Q: What does DFT (r2SCAN) give for a complex of a N atom occupying an O lattice site and a Sn atom occupying an In lattice site in bixbyite indium oxide (No. 206) (0 charge state, on the 6-fold coordinated In site (In–O = 2.18 Å))?
A: The Bader charge of In (one atom 3.5 Å from the defect's centre) is 1.93 e, the Bader charge of O (one atom 3.5 Å from the defect's centre) is -1.28 e, the Bader charge of O (one atom 3.6 Å from the defect's centre) is -1.29 e, the Bader charge of O (one atom 3.7 Å from the defect's centre) is -1.29 e and the Bader charge of In (one atom 4.2 Å from the defect's centre) is 1.93 e.

Q: What does r²SCAN on r²SCAN+rVV10 geometries give for a surface In atom (bonded to 3 O, and to C of the adsorbate; 0.6 Å below the adsorbate-free surface's top heavy atom) beside reacted InEt3 (split into C4H10In (on O) and C2H5 (on In)) on bare non-crystalline InGaZnO4 (adsorbed at an areal density of 0.86/nm²) (remark: one small patch, and a learned potential made the glass; other products may be lower)?
A: The Bader charge of In (ground state) is 1.61 e and the Bader charge of In (with the core hole, counting its charge) is 2.01 e.